magnesium-doped tetragonal Hf0.5Zr0.5O2 (space group P42/nmc) with Mg on 9.38% of its cation sites and compensating vacancies on 4.69% of its O sites, stress-free, one quasi-random Zr15Hf14Mg3O61 cell by r2SCAN (remark: not checked against measurements) => pseudocubic short-axis length 5.072 Å, second-longest pseudocubic lattice parameter 5.073 Å, largest of the three pseudocubic cell lengths 5.130 Å